DFT results

Q: What does r²SCAN give for Ca2Pd3Si5 (space group Ibam)?
A: The imaginary dielectric function ε_2 (interband only) at 0.5 eV is 94, the imaginary dielectric function ε_2 (interband only) at 0.75 eV is 47, the imaginary dielectric function ε_2 (interband only) at 1 eV is 36, the imaginary dielectric function ε_2 (interband only) at 1.25 eV is 23, the imaginary dielectric function ε_2 (interband only) at 1.5 eV is 19 and the imaginary dielectric function ε_2 (interband only) at 2 eV is 13.

Task: estimate the r²SCAN result for La2Mo2Ge2C (space group C2/m).
Answer: imaginary dielectric function ε_2 (interband only) at 3 eV 14 and imaginary dielectric function ε_2 (interband only) at 5 eV 9.8

Q: What does r²SCAN give for Mg4RhIn3 (space group P4/mmm)?
A: The imaginary dielectric function ε_2 (interband only) at 0.5 eV is 99, the imaginary dielectric function ε_2 (interband only) at 0.75 eV is 41, the imaginary dielectric function ε_2 (interband only) at 1 eV is 36, the imaginary dielectric function ε_2 (interband only) at 1.25 eV is 35, the imaginary dielectric function ε_2 (interband only) at 1.5 eV is 22 and the imaginary dielectric function ε_2 (interband only) at 2 eV is 14.

Q: What does r²SCAN give for Ba3Pt2Ag2Zn4 (space group P-3m1)?
A: The imaginary dielectric function ε_2 (interband only) at 0.5 eV is 54, the imaginary dielectric function ε_2 (interband only) at 0.75 eV is 33, the imaginary dielectric function ε_2 (interband only) at 1 eV is 20, the imaginary dielectric function ε_2 (interband only) at 1.25 eV is 18, the imaginary dielectric function ε_2 (interband only) at 1.5 eV is 19 and the imaginary dielectric function ε_2 (interband only) at 2 eV is 16.

Q: What does r²SCAN give for Zr4InGe (space group P4/mcc)?
A: The imaginary dielectric function ε_2 (interband only) at 0.5 eV is 59, the imaginary dielectric function ε_2 (interband only) at 0.75 eV is 33, the imaginary dielectric function ε_2 (interband only) at 1 eV is 34, the imaginary dielectric function ε_2 (interband only) at 1.25 eV is 26, the imaginary dielectric function ε_2 (interband only) at 1.5 eV is 19 and the imaginary dielectric function ε_2 (interband only) at 2 eV is 18.

Q: What does r²SCAN give for Zr4GaC2S (space group P-6m2)?
A: The imaginary dielectric function ε_2 (interband only) at 0.5 eV is 41, the imaginary dielectric function ε_2 (interband only) at 0.75 eV is 33, the imaginary dielectric function ε_2 (interband only) at 1 eV is 31, the imaginary dielectric function ε_2 (interband only) at 1.25 eV is 28, the imaginary dielectric function ε_2 (interband only) at 1.5 eV is 21 and the imaginary dielectric function ε_2 (interband only) at 2 eV is 14.

Task: estimate the r²SCAN+rVV10 result for La2InBi5 (space group Cmmm).
Answer: imaginary dielectric function ε_2 (interband only) at 0.5 eV 159, imaginary dielectric function ε_2 (interband only) at 0.75 eV 79, imaginary dielectric function ε_2 (interband only) at 1 eV 42, imaginary dielectric function ε_2 (interband only) at 1.25 eV 29, imaginary dielectric function ε_2 (interband only) at 1.5 eV 24 and imaginary dielectric function ε_2 (interband only) at 2 eV 23

Q: What does r²SCAN give for Pd8SnAs2 (space group C2/m)?
A: The imaginary dielectric function ε_2 (interband only) at 3 eV is 9.5 and the imaginary dielectric function ε_2 (interband only) at 5 eV is 6.7.

Q: What does r²SCAN give for CrNiIr6 (space group P4/mmm)?
A: The imaginary dielectric function ε_2 (interband only) at 0.5 eV is 124, the imaginary dielectric function ε_2 (interband only) at 0.75 eV is 86, the imaginary dielectric function ε_2 (interband only) at 1 eV is 56, the imaginary dielectric function ε_2 (interband only) at 1.25 eV is 49, the imaginary dielectric function ε_2 (interband only) at 1.5 eV is 46 and the imaginary dielectric function ε_2 (interband only) at 2 eV is 38.

Q: What does r²SCAN give for Pt2ZnIn (space group I4/mmm)?
A: The imaginary dielectric function ε_2 (interband only) at 0.5 eV is 14, the imaginary dielectric function ε_2 (interband only) at 0.75 eV is 12, the imaginary dielectric function ε_2 (interband only) at 1 eV is 13, the imaginary dielectric function ε_2 (interband only) at 1.25 eV is 11, the imaginary dielectric function ε_2 (interband only) at 1.5 eV is 9.8 and the imaginary dielectric function ε_2 (interband only) at 2 eV is 8.1.

Task: estimate the r²SCAN result for ScFe4Al (space group F-43m).
Answer: imaginary dielectric function ε_2 (interband only) at 3 eV 15 and imaginary dielectric function ε_2 (interband only) at 5 eV 9.0

Q: What does r²SCAN give for LaMg2PtIn (space group I4mm)?
A: The imaginary dielectric function ε_2 (interband only) at 3 eV is 9.3 and the imaginary dielectric function ε_2 (interband only) at 5 eV is 5.1.

Q: What does r²SCAN give for Sr2Pt3Ga4Sn (space group P-4m2)?
A: The imaginary dielectric function ε_2 (interband only) at 3 eV is 7.2 and the imaginary dielectric function ε_2 (interband only) at 5 eV is 6.2.

Task: estimate the r²SCAN result for Ti2NbGa (space group P4/mmm).
Answer: imaginary dielectric function ε_2 (interband only) at 3 eV 17 and imaginary dielectric function ε_2 (interband only) at 5 eV 7.7

Task: estimate the r²SCAN result for Sc3Pd4Sn4 (space group Immm).
Answer: imaginary dielectric function ε_2 (interband only) at 0.5 eV 42, imaginary dielectric function ε_2 (interband only) at 0.75 eV 24, imaginary dielectric function ε_2 (interband only) at 1 eV 25, imaginary dielectric function ε_2 (interband only) at 1.25 eV 26, imaginary dielectric function ε_2 (interband only) at 1.5 eV 23 and imaginary dielectric function ε_2 (interband only) at 2 eV 21

Task: estimate the r²SCAN result for Sc2ZrSnB (space group P4/mmm).
Answer: imaginary dielectric function ε_2 (interband only) at 3 eV 16 and imaginary dielectric function ε_2 (interband only) at 5 eV 9.7

Q: What does r²SCAN+rVV10 give for La4YTe5 (space group I4/mmm)?
A: The imaginary dielectric function ε_2 (interband only) at 0.5 eV is 26, the imaginary dielectric function ε_2 (interband only) at 0.75 eV is 6.8, the imaginary dielectric function ε_2 (interband only) at 1 eV is 3.7, the imaginary dielectric function ε_2 (interband only) at 1.25 eV is 2.9, the imaginary dielectric function ε_2 (interband only) at 1.5 eV is 3.0 and the imaginary dielectric function ε_2 (interband only) at 2 eV is 3.4.

Task: estimate the r²SCAN result for Y2SnGe2 (space group P4/mbm).
Answer: imaginary dielectric function ε_2 (interband only) at 0.5 eV 55, imaginary dielectric function ε_2 (interband only) at 0.75 eV 33, imaginary dielectric function ε_2 (interband only) at 1 eV 39, imaginary dielectric function ε_2 (interband only) at 1.25 eV 38, imaginary dielectric function ε_2 (interband only) at 1.5 eV 36 and imaginary dielectric function ε_2 (interband only) at 2 eV 19

Task: estimate the r²SCAN result for NdAu3Al7 (space group R-3c).
Answer: imaginary dielectric function ε_2 (interband only) at 3 eV 22 and imaginary dielectric function ε_2 (interband only) at 5 eV 7.0

Q: What does r²SCAN give for Co2NiZnC (space group P4/mmm)?
A: The imaginary dielectric function ε_2 (interband only) at 3 eV is 8.5 and the imaginary dielectric function ε_2 (interband only) at 5 eV is 9.3.

Q: What does r²SCAN give for CrMnNi4Sn2 (space group R-3m)?
A: The imaginary dielectric function ε_2 (interband only) at 3 eV is 9.6 and the imaginary dielectric function ε_2 (interband only) at 5 eV is 7.9.

Q: What does r²SCAN give for Ba2Zn3In4Sn (space group P-4m2)?
A: The imaginary dielectric function ε_2 (interband only) at 0.5 eV is 75, the imaginary dielectric function ε_2 (interband only) at 0.75 eV is 32, the imaginary dielectric function ε_2 (interband only) at 1 eV is 20, the imaginary dielectric function ε_2 (interband only) at 1.25 eV is 19, the imaginary dielectric function ε_2 (interband only) at 1.5 eV is 25 and the imaginary dielectric function ε_2 (interband only) at 2 eV is 23.

Q: What does r²SCAN give for LiLa2Pt4Ge3 (space group P-4m2)?
A: The imaginary dielectric function ε_2 (interband only) at 3 eV is 8.8 and the imaginary dielectric function ε_2 (interband only) at 5 eV is 8.2.

Task: estimate the r²SCAN result for Zr6Ru5Pt (space group Immm).
Answer: imaginary dielectric function ε_2 (interband only) at 0.5 eV 85, imaginary dielectric function ε_2 (interband only) at 0.75 eV 45, imaginary dielectric function ε_2 (interband only) at 1 eV 30, imaginary dielectric function ε_2 (interband only) at 1.25 eV 25, imaginary dielectric function ε_2 (interband only) at 1.5 eV 25 and imaginary dielectric function ε_2 (interband only) at 2 eV 17

Q: What does r²SCAN give for HfCoAs2 (space group P4/nmm)?
A: The imaginary dielectric function ε_2 (interband only) at 3 eV is 15 and the imaginary dielectric function ε_2 (interband only) at 5 eV is 9.2.

Task: estimate the r²SCAN result for Ba2Pd4Ge3Bi (space group P-4m2).
Answer: imaginary dielectric function ε_2 (interband only) at 0.5 eV 53, imaginary dielectric function ε_2 (interband only) at 0.75 eV 47, imaginary dielectric function ε_2 (interband only) at 1 eV 34, imaginary dielectric function ε_2 (interband only) at 1.25 eV 27, imaginary dielectric function ε_2 (interband only) at 1.5 eV 20 and imaginary dielectric function ε_2 (interband only) at 2 eV 12

Task: estimate the r²SCAN result for SrAg2Au3 (space group Cmcm).
Answer: imaginary dielectric function ε_2 (interband only) at 3 eV 5.9 and imaginary dielectric function ε_2 (interband only) at 5 eV 4.6

Task: estimate the r²SCAN+rVV10 result for Sn2SeS (space group R-3m).
Answer: imaginary dielectric function ε_2 (interband only) at 3 eV 20 and imaginary dielectric function ε_2 (interband only) at 5 eV 5.1

Q: What does r²SCAN give for MgHfRhPt (space group F-43m)?
A: The imaginary dielectric function ε_2 (interband only) at 0.5 eV is 33, the imaginary dielectric function ε_2 (interband only) at 0.75 eV is 33, the imaginary dielectric function ε_2 (interband only) at 1 eV is 28, the imaginary dielectric function ε_2 (interband only) at 1.25 eV is 12, the imaginary dielectric function ε_2 (interband only) at 1.5 eV is 9.1 and the imaginary dielectric function ε_2 (interband only) at 2 eV is 6.2.

Task: estimate the r²SCAN result for MgZr3N (space group Pm-3m).
Answer: imaginary dielectric function ε_2 (interband only) at 3 eV 15 and imaginary dielectric function ε_2 (interband only) at 5 eV 5.8

Task: estimate the r²SCAN+rVV10 result for Ba2Sn2As2P (space group C2/m).
Answer: imaginary dielectric function ε_2 (interband only) at 3 eV 17 and imaginary dielectric function ε_2 (interband only) at 5 eV 8.9

Q: What does r²SCAN give for CoPtSi4 (space group R-3m)?
A: The imaginary dielectric function ε_2 (interband only) at 0.5 eV is 56, the imaginary dielectric function ε_2 (interband only) at 0.75 eV is 46, the imaginary dielectric function ε_2 (interband only) at 1 eV is 19, the imaginary dielectric function ε_2 (interband only) at 1.25 eV is 12, the imaginary dielectric function ε_2 (interband only) at 1.5 eV is 9.9 and the imaginary dielectric function ε_2 (interband only) at 2 eV is 8.3.